DFT results

compound; space group; theory; result
Ba2CaAu; No. 59; DFT (PBEsol); electronic DOS in a window of about ±0.2 eV centered on the Fermi energy 1.099 states/eV per atom
CaAgSe2; No. 123; r²SCAN-L; "electronic DOS in a window of about ±0.2 eV centered on the Fermi energy 0.401 states/eV per atom; mean Fermi velocity ⟨v_F⟩ 5.723 10⁵ m/s"
Pd2Pt2Al; No. 139; DFT (r2SCAN); electronic DOS in a window of about ±0.2 eV centered on the Fermi energy 0.903 states/eV per atom
Cr2B; No. 140; WC; electronic DOS in a window of about ±0.2 eV centered on the Fermi energy 0.881 states/eV per atom